Computed values

Ag₁₅InAl₁₆Se₂₄S₈ (space group P1), temperature: 300, carriers: electrons, doping: 19
functional: r²SCAN
effective polar phonon energy: 26 meV
P-wave modulus (AMSET input): 73 GPa